When the reaction O-H* + AsH3 → O-AsH2* + H2 on methylated amorphous SiO2 (a model of SiOCH), with 2.8 Si-CH3 and 1.4 OH per nm² (1.45 nm² cell, gas at 10 Pa) is calculated with transition-state theory on ωB97M-V//r2SCAN+rVV10 (remark: r2SCAN+rVV10 missed its lab check on sticking probabilities; one patch of a glass that a learned potential made; the slab may have a lower form), the log10 of the net rate per site in s⁻¹, ignoring competing reactions (150 °C) is -27.9, the log10 of the net rate per site in s⁻¹, ignoring competing reactions (250 °C) is -22.4, the log10 of the net rate per site in s⁻¹, ignoring competing reactions (350 °C) is -18.7 and the log10 of the net rate per site in s⁻¹, ignoring competing reactions (450 °C) is -15.9.